Simulation summary

crystal, space group, case, functional, remark, result, measured
intermetallic Ca2Au2Zn, "P4/mbm, no. 127", -, DFT-PBEsol, -, mean atomic volume 22.6 Å³/atom, -
Sc4STe5, C2/m, -, PET-OMAD-S (machine-learned potential), -, shear modulus (VRH average) 27.64 GPa; E_VRH 67.58 GPa; Poisson's ratio (Hill) 0.222; polycrystalline longitudinal sound velocity 3.793 km/s; polycrystalline shear wave velocity 2.267 km/s; Debye characteristic temperature from elastic data 251.4 K, -
intermetallic ScTiPd2(110) surface, "P4/mmm, no. 123", t_film = 8.9 Å, DFT-r2SCAN, -, surface energy 1.35 J/m², -
Zn2GeSiAs4, "P1, no. 1", -, DFT-r2SCAN, -, a-axis length 6.868 Å; lattice parameter b 6.878 Å; cell length c 7.960 Å; crystal density 4.976 g/cm^3; average nearest-neighbour interatomic distance 2.377 Å; average nearest-neighbor distance around Ge (CN = 4) 2.467 Å, -
intermetallic YbCoIn5, "P4/mmm, no. 123", "substitutional Sn impurity at the In site (Sn_In) (12-fold site), 1 in every 20 substituted", DFT-r2SCAN, -, "a-axis length 4.533 Å; cell length c 7.472 Å; ⟨d_NN⟩ (dopant site, 12-fold coordination) 3.226 Å; per-atom volume change ΔV/V_0 0.166 %", -
AgZn2AlO4 (silver zinc aluminum oxide), "I-42m, no. 121", "substitutional Ge impurity at the Al site (Ge_Al), 1 in every 4 substituted", SevenNet-0 (machine-learned potential), -, substitution energy 3.38 eV, -
Pb4SnTe5 (lead tin telluride), "I4/mmm, no. 139", -, DFT-HSE06, -, calculated direct band gap 0.890 eV, "Pb0.8Sn0.2Te (alloy, Fm-3m): band gap = 0.21 eV (300 K, p-type, electrolyte contact, near-surface region, capacitance-voltage extrapolation)"
Mo2RuTe4, P-1, "(100) surface, 13.8 Å film", DFT (LDA), doubtful: it includes the strain energy of another functional's geometry, surface energy 0.38 J/m², -
MgCd2STe2, P3m1, "In substituting for Cd (next to 3 S and 1 Te), 1 in 8", r2SCAN+D3(BJ), "doubtful: the moment doesn't fit the electron count, so bands are partly filled on this k-mesh", calculated max. energy gap near E_F 0.259 eV; calculated energy of the lowest unoccupied state relative to the highest occupied state 0.000 eV, -
intermetallic Ti2NbMo5, "I4/mmm, no. 139", "substitutional Ta impurity at the Nb site (Ta_Nb), 1 in every 4 substituted", DFT-r2SCAN, -, N(E) within ~0.4 eV of E_F 0.992 states/eV per atom, -
T′-phase lanthanum copper oxide, -, "substitutional Na impurity at the La site (Na_La), 1 in every 10 substituted", DFT-PBEsol, -, substitution energy 8.59 eV, -
Ti10B5CSi4, Pm, -, DFT-HSE06, -, calculated VBM–CBM gap 0.00 eV, -
Sr5S4Se, "C2/m, no. 12", "substitutional As impurity at the S site (As_S) (site 2 of 2), 1 in every 12 substituted", DFT (LDA), -, net μ_spin per cell 0.998 Bohr magnetons; largest single-site spin moment (m_max) 0.290 Bohr magnetons, -
Sc2Cr2CSi2, C2/m, "neutral Si-on-C antisite, 28-atom cell, from the pure elements", DFT-PBEsol, -, formation energy 2.33 eV, -
La4O (lanthanum oxide), "R-3m, no. 166", "substitutional Ba impurity at the La site (Ba_La) (12-fold site), 1 in every 28 substituted", DFT-PBEsol, -, "a-axis length 7.216 Å; cell length c 8.860 Å; ⟨d_NN⟩ (dopant site, 12-fold coordination) 3.648 Å; per-atom volume change ΔV/V_0 0.575 %", -
YInV2O8 (yttrium indium vanadium oxide), "I-4m2, no. 119", -, DFT-PBEsol, doubtful: the cell is unstable against strain in DFT, C11 250.7 GPa; C12 65.62 GPa; C13 102.4 GPa; C33 282.3 GPa; C44 -73.75 GPa, -
intermetallic VMo2, "P21/m, no. 11", -, DFT-HSE06, -, N(E) within ~0.2 eV of E_F 0.489 states/eV per atom, -
Ta2Ni4AlGe5 (tantalum nickel aluminum germanide), "I4/mmm, no. 139", -, DFT-r2SCAN, doubtful: the cell and its end members may not have kept one structure, energy relative to the composition-weighted average of TaNi2Al3 and TaNi2Ge3 in their P4/mmm forms -19.89 meV/atom, -
Nb2CN, "Imm2, no. 44", -, LAK, -, N(E) within ~0.4 eV of E_F 0.488 states/eV per atom, -
TlSe-type KInS2, I4/mcm, -, PET-OMAD-S (machine-learned potential), -, shear modulus (VRH average) 13.58 GPa; E_VRH 34.49 GPa; C11 44.52 GPa; C12 10.26 GPa; C13 8.13 GPa; C33 93.11 GPa, -
WVS2Se2, P1, "neutral V vacancy (next to 1 S and 5 Se), 24-atom cell", r2SCAN-L, -, N(E) within ~0.4 eV of E_F 0.390 states/eV per atom, -
Rb2PdBr4Cl2, "I4/mmm, no. 139", -, DFT (LDA), doubtful: it includes the strain energy of another functional's geometry, E_form -1.30 eV per atom, -
Ba3Sc2ZrO9 (barium scandium zirconium oxide), "P-3m1, no. 164", "substitutional Lu impurity at the Sc site (Lu_Sc), 1 in every 4 substituted", BEEF-vdW, -, N(E) within ~0.4 eV of E_F 0.867 states/eV per atom, -
AgSbS, Pnma, "(100) surface, 6.2 Å film", DFT-r2SCAN, -, surface energy 0.27 J/m², -
LaIr4Ge6 (lanthanum iridium germanide), -, "film with its surfaces parallel to the (001) planes, approximately 9 Å thick, indexed in the ordered unit cell, with Sn on the outermost Ge sites", DFT-PBEsol, -, average nearest-neighbour interatomic distance 2.539 Å; distance between the outermost atomic planes 8.813 Å; substituent–host nearest-neighbor distance in the film 2.757 Å, -
Sc4TeSe3, "Pmmm, no. 47", "neutral vacancy on the Sc sublattice (V_Sc) (site 3 of 3), simulation box of 32 atoms", DFT-PBEsol, -, N(E) within ~0.4 eV of E_F 0.576 states/eV per atom, -
KAsSeO6, "P312, no. 149", -, DFT-PBEsol, -, shear modulus (VRH average) 36.51 GPa; E_VRH 92.95 GPa; C11 218.7 GPa; C12 86.57 GPa; C13 19.88 GPa, -
In4N2PSb, Amm2, "Te substituting for Sb, 1 in 4", r2SCAN-L, -, N(E) within ~0.4 eV of E_F 0.160 states/eV per atom, -
intermetallic Pd6Au4MgAl, "Amm2, no. 38", -, PET-OMat-S (machine-learned potential), -, polycrystalline shear wave velocity 1.588 km/s; Debye characteristic temperature from elastic data 211.6 K, -
MgZn3Se2Te2, P3m1, "Sb substituting for Zn (next to 1 Se and 3 Te), 1 in 12", DFT-r2SCAN, -, substitution energy 2.98 eV, -
Ag5Cu2Au, Pmm2, -, DFT-r2SCAN, -, N(E) within ~0.4 eV of E_F 0.266 states/eV per atom; energy relative to the composition-weighted average of Ag5Cu3 and Ag5Au3 in their Pmm2 forms -14.73 meV/atom, -
intermetallic Sr4CaZn, "P4/mmm, no. 123", -, r2SCAN+SOC, -, N(E) within ~0.4 eV of E_F 1.058 states/eV per atom, -